Calculations on Zr6ScGa2O3 [C2/m] with r2SCAN+D3(BJ)-ATM yield an enthalpy of formation of -1.48 eV per atom. With rSCAN, we obtain for BaAuSi [Pmma] (remark: doubtful: it includes the strain energy of another functional's geometry) an enthalpy of formation of -0.60 eV per atom. Calculations on Ti<sub>6</sub>Mn<sub>3</sub>Al<sub>2</sub>Tl [Cmmm, no. 65] with DFT-r2SCAN yield an enthalpy of formation of -0.21 eV per atom. With r2SCAN+D3(BJ), we obtain for Sc<sub>2</sub>GeS<sub>4</sub> [R-3m, no. 166] an enthalpy of formation of -0.97 eV per atom. With BLYP, we obtain for MoNi<sub>2</sub>Ga [P4/mmm, no. 123] an enthalpy of formation of -0.09 eV per atom. With DFT (LDA), we obtain for TiNb<sub>2</sub>Ru<sub>5</sub>Al<sub>2</sub> [P4/mmm, no. 123] an enthalpy of formation of -0.56 eV per atom. Calculations on Mg<sub>2</sub>LaAs<sub>2</sub> [P-3m1, no. 164] with DFT (LDA) yield an enthalpy of formation of -0.97 eV per atom. Calculations on NbV<sub>2</sub>CN<sub>2</sub> [Amm2, no. 38] with DFT (LDA) (remark: doubtful: it includes the strain energy of another functional's geometry) yield an enthalpy of formation of -1.23 eV per atom. With r2SCAN+D3(BJ), we obtain for BiGaSO<sub>6</sub> [P312, no. 149] an enthalpy of formation of -1.36 eV per atom. With DFT-PBEsol, we obtain for ZnAlAsSe [R3m, no. 160] an enthalpy of formation of -0.55 eV per atom. Calculations on Hf<sub>2</sub>NbRh<sub>6</sub>Zn<sub>3</sub> [Immm, no. 71] with DFT-r2SCAN yield an enthalpy of formation of -0.79 eV per atom. Calculations on Ti<sub>4</sub>MoV<sub>3</sub>C<sub>4</sub> [R3m, no. 160] with DFT-r2SCAN yield an enthalpy of formation of -0.57 eV per atom. With r2SCAN+rVV10, we obtain for BaMg4Ga2Si [P4/mmm] an enthalpy of formation of -0.31 eV per atom. Calculations on SrZnCu2As2 [P-3m1] with DFT-PBEsol yield an enthalpy of formation of -0.42 eV per atom. Calculations on CaLaPt<sub>2</sub>As<sub>2</sub> [P-3m1, no. 164] with DFT-PBEsol yield an enthalpy of formation of -1.16 eV per atom. Calculations on SrCaTi<sub>2</sub>O<sub>6</sub> [R3, no. 146] with DFT-r2SCAN yield an enthalpy of formation of -3.37 eV per atom. With DFT-PBEsol, we obtain for Ba6Sn2PbGe3 [C2] an enthalpy of formation of -0.66 eV per atom. With DFT-r2SCAN, we obtain for Pt<sub>2</sub>Ag<sub>3</sub>Au<sub>3</sub> [Fmmm, no. 69] an enthalpy of formation of -0.04 eV per atom. With vdW-DF3-opt2, we obtain for WTiGe<sub>2</sub> [P-6m2, no. 187] an enthalpy of formation of -0.13 eV per atom. With DFT-HSE06, we obtain for Ag<sub>2</sub>Ga<sub>2</sub>S<sub>3</sub>Te [C2, no. 5] an enthalpy of formation of -0.56 eV per atom. With DFT (LDA), we obtain for CaHgBr<sub>2</sub> [R-3m, no. 166] an enthalpy of formation of -1.60 eV per atom. With DFT-HSE06, we obtain for ZrGa2Ge [I4/mmm] (remark: doubtful: it includes the strain energy of another functional's geometry) an enthalpy of formation of -0.46 eV per atom. Calculations on Zn3MoO6 [R-3] with DFT-HSE06 yield an enthalpy of formation of -1.56 eV per atom. With DFT-PBEsol, we obtain for InSbS [P21/m] an enthalpy of formation of -0.35 eV per atom.